{"formula": "Ge(111)/BaS₃(101)", "xc": "r²SCAN+rVV10", "work of separation [J/m²]": 0.96, "shortest distance across [Å]": 2.17, "interface dipole [eV]": 0.56}
{"formula": "YIr on an InGaP₂(001) substrate", "xc": "r2SCAN meta-GGA", "interface energy [J/m²]": -0.60}
{"formula": "ZrS₂(0001)/SnSe₂(0001)", "xc": "r²SCAN+rVV10", "work of separation [J/m²]": 0.29, "shortest distance across [Å]": 3.72, "interface dipole [eV]": -0.04}
{"formula": "F-43m CdSe(110) on C2221 BaNb2O6(010)", "xc": "r²SCAN+rVV10", "work of separation [J/m²]": 0.71, "shortest distance across [Å]": 2.21, "interface dipole [eV]": 0.49}
{"formula": "InSb(110)/ZnAl₂O₄(110)", "xc": "r²SCAN+rVV10", "work of separation [J/m²]": 0.58, "shortest distance across [Å]": 2.12, "interface dipole [eV]": -0.30}
{"formula": "Al3Sc(111) on RuO2(101) (rutile structure)", "xc": "r²SCAN+rVV10", "remark": "this method failed its lab check", "work of separation [J/m²]": 3.57, "work of adhesion (at most twice the metal's surface energy) [J/m²]": 3.00, "contact angle [degrees]": 0}
{"formula": "Ir₂Si(001)/Ba₄Sb₂O(001)", "xc": "r²SCAN+rVV10", "shortest distance across [Å]": 2.72, "interface dipole [eV]": 2.32}
{"formula": "HfN(100)/triclinic HfZrO₄(001) [baddeleyite (001)] interface", "xc": "r²SCAN+rVV10 with HSE06 band edges", "remark": "this method failed a lab check: a barrier's change between two metals on one substrate", "electron barrier [eV]": 0.47, "hole barrier [eV]": 4.90}
{"formula": "Ir(001) on C(110) (diamond structure)", "xc": "r²SCAN+rVV10 with HSE06 band edges", "electron barrier [eV]": 4.04}
{"formula": "BaAu₂O₄(112)/CaF₂(110)", "xc": "r²SCAN+rVV10 with HSE06 band edges", "valence offset (film less substrate) [eV]": 2.73, "conduction offset (film less substrate) [eV]": -3.76}
{"formula": "NbCr₂ on an AlN(10-10) substrate", "xc": "r2SCAN meta-GGA", "interface energy [J/m²]": 2.63}
{"formula": "P substituting for Si at the PtSi(001)/Si(001) interface", "case": "0.84×10¹⁴/cm²", "xc": "HSE06 hybrid DFT", "remark": "the reference site may not be converged; an idealized interface; the same calculation in r2SCAN failed its lab check", "segregation energy (from the interior of Si) [eV]": -0.98, "segregation energy (from the interior of PtSi) [eV]": -2.02, "partition energy (inside PtSi less inside Si) [eV]": 1.05}
{"formula": "R-3m LaCuO2(01-12) on Pca21 CoAsS(010)", "xc": "r²SCAN+rVV10 with HSE06 band edges", "valence offset (film less substrate) [eV]": -0.40, "conduction offset (film less substrate) [eV]": 1.63}
{"formula": "PbSn₀.₂₅Ti₀.₇₅O₃/K₀.₅Ag₀.₅NbO₃ heterojunction on a (001) AgTaO₃ substrate", "xc": "a dielectric-dependent hybrid with spin–orbit coupling", "hole barrier from the first layer into the second [eV]": 0.579, "computed first layer's gap [eV]": 2.571, "computed second layer's gap [eV]": 2.677}
{"formula": "TiZr/a-ZrO₂ stack", "xc": "r²SCAN with HSE06 band edges", "remark": "a learned potential made the glass; doubtful", "hole barrier [eV]": 4.195}
{"formula": "Pt(111) on WO3(−101) (monoclinic tungsten trioxide structure)", "xc": "r²SCAN+rVV10 with HSE06 band edges", "electron barrier [eV]": 0.11}
{"formula": "MgTe/Hg₀.₆₂₅Zn₀.₃₇₅Te heterojunction on a (001) CdTe substrate", "xc": "HSE06 with spin–orbit coupling", "electron barrier from the first layer into the second [eV]": -1.629, "hole barrier from the first layer into the second [eV]": -1.019, "computed first layer's gap [eV]": 2.935, "computed second layer's gap [eV]": 0.287}
{"formula": "Pt₂Si(112)/Ge₂Sb₂Te₅(0001)", "xc": "r²SCAN+rVV10", "remark": "this method failed a lab check: work of separation", "work of separation [J/m²]": 0.84}
{"formula": "InGaAs₂(112) [zincblende (110)]/AlInN₂(100) [wurtzite (11-20)]", "xc": "r²SCAN+rVV10", "work of separation [J/m²]": 1.26, "shortest distance across [Å]": 1.93, "interface dipole [eV]": 0.55}
{"formula": "IrSi(101)/RuAl(100)", "xc": "r²SCAN+rVV10", "work of separation [J/m²]": 5.23, "shortest distance across [Å]": 2.24, "contact potential [eV]": 0.73}
{"formula": "BiOCl(001)/RuO₂(110)", "xc": "r²SCAN+rVV10", "remark": "this method missed its lab check", "static permittivity of the film's bulk crystal along the normal": 11.8, "electronic permittivity of the film's bulk crystal along the normal": 4.77}
{"formula": "Ni(001)/anatase-type TiO₂(001) interface", "xc": "r²SCAN+rVV10 with HSE06 band edges", "electron barrier [eV]": 0.40, "measured": "Ni on TiO2 (rutile): Schottky barrier for electrons 1.1 eV (film, 298 K, effective barrier, thermally grown oxide on Ti, current-voltage)"}
{"formula": "2D heterostructure Mo₀.₂₅W₀.₇₅S₂/SiH", "xc": "r²SCAN+rVV10 with HSE06 band edges", "electron barrier from the lower sheet into the upper [eV]": -1.283}
{"formula": "HfGe₂ on a Si(110) substrate", "xc": "r²SCAN with HSE06 band edges", "electron barrier [eV]": 0.44, "hole barrier [eV]": 0.68}
{"formula": "K₂Se(110)/RbH(100)", "xc": "r²SCAN+rVV10", "work of separation [J/m²]": 0.23, "shortest distance across [Å]": 2.80, "interface dipole [eV]": 0.62}
{"formula": "PdSi on an AlP(001) substrate", "xc": "r2SCAN meta-GGA", "interface energy [J/m²]": 0.91}
{"formula": "Cu(001)/Ta₂O₅(100) interface", "xc": "r²SCAN+rVV10", "spacing [Å]": 1.92}
{"formula": "Sn in place of In at the interface of TiN(001) on InP(001)", "case": "0.72×10¹⁴ per cm²", "xc": "r2SCAN meta-GGA", "remark": "the Fermi level reaches a band edge; an idealized interface; this method failed its lab check on Si and Ge", "shift of the electron barrier (doped less clean) [eV]": -0.16}
{"formula": "HfB₂(10-11)/In₅Cl₉(10-11) interface", "xc": "r²SCAN+rVV10 with HSE06 band edges", "remark": "this method failed a lab check: a barrier's change between two metals on one substrate", "electron barrier [eV]": 1.17, "hole barrier [eV]": 2.51}
{"formula": "fcc Co(100)/SrBi₂Ta₂O₉(100) interface", "xc": "r²SCAN+rVV10 with HSE06 band edges", "remark": "this method failed a lab check: a barrier's change between two metals on one substrate", "electron barrier [eV]": 0.93, "hole barrier [eV]": 2.81}
{"formula": "BL Hf₃Te₂", "xc": "r²SCAN+rVV10", "remark": "this method failed a lab check: work of separation", "work of separation [J/m²]": 0.451}
{"formula": "As substituting for Si at the MoSi₂(110)/Si(001) interface", "case": "1.12×10¹⁴/cm²", "xc": "HSE06 hybrid DFT", "remark": "the reference site may not be converged; an idealized interface; the same calculation in r2SCAN failed its lab check", "segregation energy (from the interior of Si) [eV]": -1.01, "segregation energy (from the interior of MoSi2) [eV]": -1.48, "partition energy (inside MoSi2 less inside Si) [eV]": 0.47}